First-principles data

1. trigonal Br6LaNaSr [P3]: DFT (r2SCAN) mass per unit volume 4.57 g/cc, energy above the convex hull of competing phases 5 meV atom⁻¹, cohesive energy Ec 3.87 eV atom⁻¹
2. rhombohedral BaH6Si [R-3m], temperature: 600, doping: 21: a relaxation time of 10 fs in r2SCAN with spin-orbit coupling maximum n-type power factor at 600 K (τ = 10 fs) 8.0 μW/(cm K²), p-type power factor maximised over carrier concentration at 600 K for a 10 fs scattering time 33.3 μW/(cm K²)
3. rhombohedral CHf4Ti2 [R-3m]: anisotropic Eliashberg theory in PBEsol superconducting critical temperature Tc (anisotropic Migdal–Eliashberg) 0.1 K
4. K3SrNiGe [P4/nmm]: DFT (r2SCAN) plasma energy (minimum over polarisation directions) 2.15 eV, planar-surface αs 34 %, localized surface plasmon resonance quality factor −ε1/ε2 at 633 nm 1.48, power reflection coefficient at 633 nm 63 %, daylight transmittance at a film thickness of 10 nm 76 %, difference in %R between polarizations (λ = 633 nm) 11 points
5. cubic BeFeIrV [F-43m]: DFT (r2SCAN) volume per atom 11.3 Å³/atom
6. rhombohedral As2SrTh [R-3m]: DFT (r2SCAN) volume per atom 29.7 Å³/atom
7. orthorhombic CN2Pb3S2 [Cmc2_1]: hybrid DFT (HSE06) calculated minimum direct band gap 2.17 eV
8. YGaGeO5 [Pbam]: DFT (r2SCAN) net magnetic moment μ 0.00 μ_B/atom
9. cubic BiLa6Pb [Fm-3m]: PBEsol with the coupling to phonons Sommerfeld coefficient 45.79 mJ/(mol K²)
10. monoclinic NbSe4 [C2/c]: r2SCAN, from the optical spectrum conduction-electron plasma energy 2.21 eV
11. rhombohedral Na2Pb2SrTe4 [R-3m]: DD-r2SCANH with spin-orbit coupling calculated energy band gap 1.68 eV
12. tetragonal AuS2Y [P-42_1m]: DFT (r2SCAN) ΔHf -1.42 eV atom⁻¹